Simulation summary

At the ωB97M-V/SMD//B3LYP-D4 with no outer waters level, [Bi(C2H3N3)2(H2O)6]3+ (solvent: water) (square antiprismatic, singlet, ligand bound by 2 ring N, protonated at ring N ×2; ligand, in any protonation state: 1,2,4-triazole) shows a HOMO level of -10.732 eV, a lowest unoccupied molecular orbital (LUMO) energy (state may be diffuse) of 0.422 eV, a continuum solvation energy of -1558.1 kJ/mol and a dipole moment μ about the centre of mass of 3.15 D.
According to ωB97M-V/SMD//B3LYP-D4 with no outer waters, aqueous [Fe(C6H5O7)(OH)(H2O)2]²⁻ (octahedral, quintet, ligand bound by 1 alcohol OH and 2 carboxyl O, protonated at coordinated alcohol O; ligand, in any protonation state: citrate) has a HOMO level of -7.731 eV, a lowest unoccupied molecular orbital (LUMO) energy (state may be diffuse) of 0.775 eV, a continuum solvation energy of -843.6 kJ/mol and a dipole moment μ about the centre of mass of 12.27 D.
At the ωB97M-V/SMD//B3LYP-D4 with no outer waters level, [Bi(C2HO4)(H2O)6]2+ in water (dodecahedral, singlet, ligand bound by 2 carboxyl O, protonated at carboxyl O; ligand, in any protonation state: oxalate) shows a HOMO level of -10.598 eV, a lowest unoccupied molecular orbital (LUMO) energy (state may be diffuse) of 0.181 eV, a continuum solvation energy of -960.8 kJ/mol and a dipole moment μ about the centre of mass of 17.07 D.
At the ωB97M-V/SMD//B3LYP-D4 with no outer waters level, [Au(C3H4N2)2(H2O)2]3+ (solvent: water) (square planar, singlet, ligand bound by 2 ring N, protonated at ring N ×2; ligand, in any protonation state: imidazole) shows a HOMO level of -10.035 eV, a lowest unoccupied molecular orbital (LUMO) energy (state may be diffuse) of -2.089 eV, a continuum solvation energy of -1683.7 kJ/mol and a dipole moment μ about the centre of mass of 3.95 D.
According to ωB97M-V/SMD//B3LYP-D4 with no outer waters, [Pd(C2O4)2]²⁻ in aqueous solution (square planar, singlet, ligand bound by 4 carboxyl O; ligand, in any protonation state: oxalate) has a HOMO level of -9.502 eV, a lowest unoccupied molecular orbital (LUMO) energy (state may be diffuse) of 0.309 eV, a continuum solvation energy of -690.8 kJ/mol and a dipole moment μ about the centre of mass of 0.00 D.
At the ωB97M-V/SMD//B3LYP-D4 with no outer waters level, aqueous [In(H3SiO4)2(H2O)5]⁺ (pentagonal bipyramidal, singlet, ligand bound by 2 O, protonated at O ×6; ligand, in any protonation state: silicate) shows a HOMO level of -11.149 eV, a lowest unoccupied molecular orbital (LUMO) energy (state may be diffuse) of 0.118 eV, a continuum solvation energy of -369.6 kJ/mol and a dipole moment μ about the centre of mass of 8.41 D.
According to ωB97M-V/SMD//B3LYP-D4 with no outer waters, the aqueous [Fe(C6H4O2)(OH)(H2O)2]⁻ ion (distorted trigonal bipyramidal, quintet, ligand bound by 2 phenolic O; ligand, in any protonation state: catecholate) has a HOMO level of -6.875 eV, a lowest unoccupied molecular orbital (LUMO) energy (state may be diffuse) of 0.733 eV, a continuum solvation energy of -358.0 kJ/mol and a dipole moment μ about the centre of mass of 9.17 D.
At the ωB97M-V/SMD//B3LYP-D4 with no outer waters level, [WO(C2H3O2)(OH)2(H2O)2] (solvent: water) (distorted octahedral, doublet, ligand bound by 1 carboxyl O; ligand, in any protonation state: acetate) shows a HOMO level of -8.029 eV, a lowest unoccupied molecular orbital (LUMO) energy (state may be diffuse) of 0.608 eV, a continuum solvation energy of -158.4 kJ/mol and a dipole moment of 11.22 D.